{"compound": "AuAgHf2", "space_group": "P4mm", "method": "DFT-r2SCAN", "states at the Fermi level per eV per atom of its element (Hf 5d)": 0.58, "states at the Fermi level per eV per atom of its element (Ag 4d)": 0.026, "states at the Fermi level per eV per atom of its element (Au 5d)": 0.042}